Simulation summary

Si in place of an interfacial Al atom in the RuAl(110)/Ti(0001) coincidence cell, area per solute 1.26 nm², surface cell ratio 10:18, relative rotation 5.3°, residual Ti strain -2.2% / -4.2%
functional: DFT (PBEsol)
remark: not checked against measurements; an idealized interface, with no sites tried inside the Ti; a lower structure may exist; a lower, rearranged form isn't counted
minimum segregation energy over all sites, relative to a substitutional site in bulk RuAl (negative if bound): -0.01 eV

α-Al2O3 (R-3c), Y on Al's site next to Y on Al's site, charge -1, spin 1/2, about C1 symmetry, nucleus: O with 2 Al at 1.79 to 1.94 Å and 2 Y at 2.08 to 2.18 Å, 2.08 Å from the atom with the most spin
functional: hybrid DFT (HSE06)
isotropic hyperfine parameter a for ¹⁷O: -0.52 MHz
uniaxial hyperfine constant b of the oxygen-17 nucleus (A∥ = a + 2b): -3.69 MHz
e²qQ/h for ¹⁷O: -4.42 MHz
asymmetry parameter of the electric-field-gradient (EFG) tensor: 0.30
Voronoi atomic spin population ρ: 0.063 electrons
p contribution to the site's PAW-sphere spin magnetisation: 0.006 electrons

surface F-transfer reaction Al(CH<sub>3</sub>CH(CH<sub>2</sub>)CH<sub>3</sub>)2* + ZrF<sub>4</sub>* → Al(CH<sub>3</sub>CH(CH<sub>2</sub>)CH<sub>3</sub>)2F* + ZrF<sub>3</sub>* on ZrAl<sub>3</sub>(110) (D023 structure, Al-terminated)
functional: rev-vdW-DF2
remark: the saddle has no imaginary mode on a rigid slab
length of the breaking Zr-F bond in the transition state: 2.78 Å
Al···F distance in the TS geometry (bond making): 1.97 Å
q<sub>Bader</sub>(ads) at the TS: -1.24 e
ZPE correction to E<sub>a</sub>,fwd: -0.03 eV

reaction Rh(acac)3* → Rh(acac)2* + acac* on Rh(111) precovered with 3.2 C<sub>2</sub>H<sub>5</sub> per nm², 1.57 nm² cell, acac: acetylacetonate
functional: harmonic transition-state theory on r²SCAN+rVV10//rev-vdW-DF2
remark: the same calculation in rev-vdW-DF2 missed its lab check on clean surfaces' barriers; the energy of spin polarization is rev-vdW-DF2's; DFT didn't follow the whole path; the slab's lower magnetic state isn't used; may be too fast, as any rise to the separated fragments isn't counted
lg(k<sub>fwd</sub>/s⁻¹) at 200 °C: -3.4
lg(k<sub>fwd</sub>/s⁻¹) at 300 °C: -0.4
lg(k<sub>fwd</sub>/s⁻¹) at 400 °C: 1.7

H-saturated Ge(100)-(2×1) dimer surface, one H per dimer atom, reaction Ge-H* + MgCp2 → Ge-Mg(C5H5)* + CpH (ligand exchange on a hydrogen-ended surface), periodic surface cell, 1.28 nm²
functional: RPBE//r²SCAN+rVV10
remark: not checked against measurements
E<sub>ads</sub> of the unreacted molecule (negative = bound): 0.38 eV
reaction energy from separated reactants to separated products: 0.28 eV
E<sub>rxn</sub> with the gaseous product still adsorbed, relative to the separated reactants: 0.76 eV
desorption energy of the gaseous product: -0.48 eV

indium monophosphide (InP) (F-43m), In-site Fe in the core of the 90° In-core Shockley partial, Burgers vector 1/6⟨112⟩, line along ⟨110⟩, glide plane (111), core structure: glide set, with the double-period reconstruction, one defect per 16.7 Å of line
functional: dielectric-dependent r²SCAN hybrid on r²SCAN geometries
remark: the same calculation in r2SCAN missed its lab check in Si; includes the potential of a charged line, which depends on the cell
E<sub>b</sub> to the dislocation, attraction positive, E<sub>F</sub> − E<sub>VBM</sub> = 64% of E<sub>g</sub>, q = +1 at the core and -1 in the bulk: 0.46 eV

TaBr<sub>5</sub>···SiHCl reactant complex on the gas-phase insertion pathway to Ta(SiHBrCl)Br<sub>4</sub>, multiplicity = 1
functional: PBE0-D3(BJ)//ωB97X-D3(BJ)
remark: not checked against measurements
relative enthalpy at 298 K (vs. separated reactants): -118.5 kJ mol⁻¹

adsorbate-free β-Ga<sub>2</sub>O<sub>3</sub>(010), etch step *Ga + *OH + HCl(g) → *Ga-Cl + H2O(g) (HCl turning OH into H2O; once the site has reacted with 1 HCl), supercell cross-section 1.37 nm²
functional: HSE06-D3(BJ)//r²SCAN+rVV10
remark: not checked against measurements; includes a rearrangement after desorption; the surface is metastable, as it has a lower form
desorption energy of the gas-phase product: 1.32 eV

β-Si<sub>3</sub>N<sub>4</sub>(0001) with 6.0 NH<sub>2</sub>/nm² and 6.0 NH/nm², band of the skeletal bend at CH bonded to two C (the 2nd highest in wavenumber of 3 such; one mode per cell) at the reacting site after the step N-H* + SiPh(OMe)3 → N-SiPh(OMe)2* + MeOH, supercell cross-section 1.5 nm²
functional: r²SCAN+rVV10
remark: the product may have lower forms
contribution of the assigned motion to the band: 66 %

one-electron reduction of aqueous [Cu(C<sub>6</sub>H<sub>15</sub>NO<sub>3</sub>)(H<sub>2</sub>O)]²⁺ to [Cu(C<sub>6</sub>H<sub>15</sub>NO<sub>3</sub>)(H<sub>2</sub>O)]⁺, ligand, in any protonation state: triethanolamine
functional: ωB97M-V/SMD//B3LYP-D4 with no outer waters and a literature proton hydration energy
remark: this method missed its lab check; the method's mean absolute error on like measurements is 0.49 V; a structure keeps a stray imaginary mode
standard reduction potential vs. SHE: 0.37 V

α-cristobalite SiO2(101) with 4.9 single silanols per nm², Cl atom (in Cl2Sb; bonded to Sb; one of 2 alike) of the adsorbed product of the step O-H* + SbCl3 → O-SbCl2* + HCl, coverage 0.61 per nm²
functional: PBEsol ΔSCF on r²SCAN+rVV10 geometries
remark: its lab check passed, but had no case like this; the product may have lower forms; less sure, as electrons probably drifted into a level that the hole pulls down
Cl 2p3/2 core ionization energy (relative to the vacuum level of the surface with no adsorbate, calibrated using one experimental peak): 204.60 eV

nitrided SiO<sub>2</sub> on the (0001) and (000-1) faces of 4H-SiC, C atom (bonded to 1 H at 1.09 Å and 3 Si at 1.84 to 1.95 Å; bonded to the added H; 0.8 Å into the 4H-SiC from the interface at the C face (000-1) of 4H-SiC) at interstitial H (charge -1; 0.2 Å into the amorphous SiO2 from the interface at the C face (000-1) of 4H-SiC) in a stack
functional: r²SCAN ΔSCF on HSE06 geometries
remark: atoms' shifts narrowly missed their lab check; one small model of the interface; atoms move off their sites
C 1s core-level shift (CLS) referenced to the average binding energy inside the 4H-SiC with the defect absent: -0.17 eV